Calculated properties

We ran HSE06 ΔSCF on r2SCAN+rVV10 geometries on a surface In atom (bonded to 5 O, and to O of the adsorbate; 1.1 Å below the adsorbate-free surface's top heavy atom) beside intact adsorbed MoO2Cl2 on pristine bixbyite-type In2O3(111) (adsorbed at an areal density of 0.56/nm²) (remark: its lab check passed, but had no case like this; its calibration, in a metal, may not carry over; at best metastable, as a reacted form is lower) and found that its In 3d5/2 core ionization energy (relative to the vacuum level of the surface with no adsorbate, calibrated using one experimental peak) is 449.94 eV.
When a surface In atom (bonded to 3 P, and to S of the adsorbate; 0.2 Å below the adsorbate-free surface's top heavy atom) beside the adsorbed product of the step H2S → SH* + H* (H2S dissociates at a bond to H) on clean InP(110) slab (adsorbed at an areal density of 0.68/nm²) is calculated with PBEsol ΔSCF on r2SCAN+rVV10 geometries (remark: its lab check passed, but had no case like this; its calibration, in a metal, may not carry over; the product may have lower forms), the In 3d5/2 core ionization energy (relative to the vacuum level of the surface with no adsorbate, calibrated using one experimental peak) is 449.01 eV.